Simulation summary

Calculations on the reaction C4H12NSi* + H2 → C4H13NSi + H* at a full inhibitor layer of bis(dimethylamino)dimethylsilane (bound by SiMe2(NMe2)2 + H* → SiC4H12N* + C2H7N; 0.7 per nm²) on methylated a-SiO<sub>2</sub> representing SiOCH, with surface densities of 2.8 nm⁻² for Si-CH<sub>3</sub> and 1.4 nm⁻² for OH (1.45 nm² supercell) with ωB97M-V//r2SCAN+rVV10 (remark: r2SCAN+rVV10 missed its lab check on layers' densities and losses; one patch of a glass that a learned potential made; the slab may have a lower form) yield an activation barrier (from the adsorbed state) of 2.71 eV, a transition-state energy (relative to the separated reactants) of 2.64 eV, a reaction energy (from the separated reactants to the adsorbed products) of 1.08 eV, a reaction energy (from the separated reactants to the separated products) of 1.66 eV and a desorption energy of the gaseous product of 0.58 eV. Calculations on the reaction H* + H* → H2(g) (recombinative desorption) with one atom from each of two neighbouring top atoms that aren't dimerised (SiH-H and SiH-H) on H-covered Si(001)-2×1, strained by −1.5% in its plane (2.29 nm² cell) with r2SCAN+rVV10 (remark: this method missed its lab check on barriers; a lower path may exist) yield an activation barrier of 2.69 eV and a reverse barrier (from the adsorbed products) of 2.56 eV.